Simulation summary

SevenNet-l3i5 (machine-learned potential) gives hexagonal Ag4Pd2GaAl [P-6m2, hexagonal] a Hill-averaged shear modulus G_H of 24.82 GPa, a Young's modulus E in the Hill approximation of 69.02 GPa, an elastic stiffness constant C11 of 151.1 GPa, an elastic stiffness constant C12 of 115.0 GPa, an elastic stiffness constant C13 of 69.23 GPa and an elastic stiffness constant C33 of 144.8 GPa.
GGA-PBEsol predicts that monoclinic Fe6Co4NiPd [C2/m, monoclinic] has a D(E) averaged from about 0.4 eV below to about 0.4 eV above E_F of 0.965 states/eV per atom, a degree of spin polarisation around E_F of -59.48 %, a largest normal-mode wavenumber at the simulation cell's Brillouin-zone center of 322.4 cm^-1 and a largest single-site spin moment (m_max) of 2.731 μ_B.
GGA-PBEsol predicts that Ta4CoSi [I422] (-1.6% uniaxial strain along [110]) (remark: without LO-TO splitting) has a highest optical phonon frequency at Γ of 444 cm^-1.
DFT-LDA predicts that monoclinic PbSn2Te2Se [C2, monoclinic] (remark: doubtful: it includes the strain energy of another functional's geometry) has an E_f of -0.31 eV/atom.
PET-OMat-S (machine-learned potential) gives cubic NiIn4 [Pm-3m, cubic] an average volume per atom of 25.2 A^3/atom.
r2SCAN+SOC predicts that rhombohedral CdHfN2 [R-3m, rhombohedral] has a calculated E_gap of 2.10 eV.
r2SCAN meta-GGA gives In3Al2P2Sb3 [R3m] (+1.5% uniaxial strain along [1-100]) a strain energy of 1.182 meV atom⁻¹ and a uniaxial stress (+ tensile, − compressive) of 0.967 GPa.
SCAN+rVV10 predicts that RbLi2SeCl [I4mm] (remark: doubtful: the cell isn't fully relaxed) has an average volume per atom of 23.4 A^3/atom.
SOGGA predicts that tetragonal MgBe2ZnS4 [P-42m, tetragonal] (ε_biax = +1% in the (001) plane) (remark: without LO-TO splitting) has a highest optical phonon frequency at Γ of 555 cm^-1.
GGA-PBEsol predicts that Al2PSb [R3m] has a calculated E_gap of 0.32 eV.
DFT-LDA predicts that monoclinic NaSr2AcTe4 [P2/m, monoclinic] has an average volume per atom of 34.8 A^3/atom.
rVV10 gives trigonal Na2CdSTe [P3m1, trigonal] an average volume per atom of 26.7 A^3/atom.
DFT-LDA gives tetragonal NaLiIn2Se4 [I-4, tetragonal] an average volume per atom of 27.1 A^3/atom.
GGA-PBEsol gives rhombohedral CaB2SiO6 [R-3, rhombohedral] (ε_biax = +2% in the (11-20) plane) a static dielectric constant of 9.6.
MS2 predicts that monoclinic BaAuSi2P3 [P2_1/m, monoclinic] (remark: doubtful: it includes the strain energy of another functional's geometry) has an E_f of -0.48 eV/atom.
GGA-PBEsol predicts that trigonal MgZn2Te3 [P3m1, trigonal] has an average volume per atom of 29.6 A^3/atom.
r2SCAN meta-GGA predicts that LaInF4 [C2/c] has a ⟨d⟩ from the La site to its 6 NNs of 2.341 Å.
GGA-PBEsol predicts that NaCsTe [F-43m] has a calculated min. direct gap of 1.970 eV.
r2SCAN meta-GGA predicts that monoclinic SnCdSeTe [Pm, monoclinic] (constrained to the SnZnSeTe lattice) has a calculated E_gap of 0.00 eV.
PET-MAD-S 1.6 (machine-learned potential) gives wurtzite-derived Mg2SbN3 an E_f of -0.55 eV/atom.
GGA-PBEsol gives monoclinic Rb2I2BrCl [Cm, monoclinic] (+2.25% [001]/[010] shear strain) a strain energy of 0.563 meV atom⁻¹ and a shear stress σ_s of 0.192 GPa.
GGA-PBEsol predicts that SrLaCu [Cmcm] (remark: without LO-TO splitting) has a highest optical phonon frequency at Γ of 146 cm^-1.
r2SCAN meta-GGA gives tetragonal TiNbO4 [I-4m2, tetragonal] (remark: without LO-TO splitting) a highest optical phonon frequency at Γ of 623 cm^-1.
r2SCAN+SOC predicts that tetragonal Sc3Pd2Ni [P4/mmm, tetragonal] (-3% strain along the [110] axis, no transverse cell relaxation) has a D(E) averaged from about 0.2 eV below to about 0.2 eV above E_F of 0.573 states/eV per atom and a uniaxial stress (+ tensile, − compressive) of -5.716 GPa.
MACE-MPA-0 (machine-learned potential) gives rhombohedral AgAlS2 [R-3m, rhombohedral] (under uniaxial strain of -1.2% in the [1-100] direction) a strain energy of 0.652 meV atom⁻¹ and a uniaxial stress (+ tensile, − compressive) of -0.845 GPa.
GGA-PBEsol gives LiBaInBi2 [I-4m2] a D(E) averaged from about 0.2 eV below to about 0.2 eV above E_F of 0.131 states/eV per atom.
As measured, NiPtF6 (R-3) has a saturation moment per atom of 0.136 μB (LiSbF6 type, 4.2 K, magnetization vs 1/H). LAK predicts that rhombohedral NiPtF6 [R-3, rhombohedral] has a net magnetic moment μ of 0.25 μ_B/atom.
PET-MAD-S 1.6 (machine-learned potential) predicts that tetragonal ScAuAg [I4mm, tetragonal] (under uniaxial strain of +1% in the [110] direction) has a strain energy of 0.952 meV atom⁻¹ and a uniaxial stress (+ tensile, − compressive) of 1.626 GPa.
r2SCAN0 predicts that Sr2AuP [Fm-3m] has a calculated min. direct gap of 2.135 eV.
r2SCAN meta-GGA gives tetragonal KInH2F4 [I422, tetragonal] a min. optical phonon freq. at Γ (imag. as negative) of -70.96 cm^-1.
GGA-PBEsol predicts that monoclinic GaAl3As3Sb [Cm, monoclinic] (remark: without LO-TO splitting) has a highest optical phonon frequency at Γ of 355 cm^-1.
r2SCAN meta-GGA gives orthorhombic ZrMo3N2 [Amm2, orthorhombic] an average volume per atom of 13.2 A^3/atom.